Q: What does r2SCAN+U give for Li₅Fe₂O₇ (space group Cc, no. 9)?
A: The maximum local moment m_max is 3.05 μ_B, the magnetisation μ0M is 0.00 T and the lowest energy among non-FM spin configurations, referenced to FM is -44 meV per magnetic atom.

Task: estimate the r2SCAN+rVV10 result for PrThAsTe (space group R3m).
Answer: elastic shear modulus 36 GPa and elastic modulus (E) 94 GPa

Task: estimate the PBE result for Sc₃TiVSi₅ (space group Ama2, no. 40).
Answer: ΔHf -0.71 eV per atom

Task: estimate the HSE06 result for Hf6Hg2Se (space group P-62m).
Answer: computed Eg 0.00 eV